| Formula | Case | Method | Result |
|---|---|---|---|
| first transition state in the aqueous oxidation of the Si-Si bond of Si(OH)3-Si(GeH3)3 (a cluster model of SiGe) by HO2⁻ | 3 further explicit waters, etchant at 1 mol/L, multistep oxidation; at this point: Si-O forms | ωB97M-V/SMD//B3LYP-D4 | Si-Si WBO (bond to leaving group) 0.86; IAO-derived charge of the silicon center 1.55 e; leaving-silicon IAO charge -0.10 e; Wiberg bond order of the Si–O bond being formed 0.21 |
| the second transition state in the aqueous cleavage of the Si-Si bond of SiH(SiH3)(OH)-SiH3 (a cluster model of silicon) by OH⁻ with N(CH3)4⁺ | 3 further explicit waters, etchant at 1 mol/L, its parts already together, associative path; at this point: Si-Si breaks | ωB97M-V/SMD//B3LYP-D4 | Si-Si WBO (bond to leaving group) 0.32; IAO-derived charge of the silicon center 1.10 e; leaving-silicon IAO charge -0.18 e |
| third transition state in the aqueous oxidation of the Si-Si bond of SiH3-SiH3 (a cluster model of silicon) by HO2⁻ | no further explicit waters, etchant at 1 mol/L, multistep oxidation; at this point: Si-O forms, Si-Si breaks and O-O breaks | ωB97M-V/SMD//B3LYP-D4 | Si-Si WBO (bond to leaving group) 0.65; IAO-derived charge of the silicon center 0.72 e; leaving-silicon IAO charge 0.24 e |
| the second transition state in the aqueous oxidation of the Si-Si bond of Si(OH)3-SiH2PH2 (a cluster model of phosphorus-doped silicon) by peracetic acid | 3 further explicit waters, etchant at 1 mol/L, multistep oxidation; at this point: H transfer | ωB97M-V/SMD//B3LYP-D4 | Si-Si WBO (bond to leaving group) 0.83; IAO-derived charge of the silicon center 1.50 e; leaving-silicon IAO charge 0.29 e |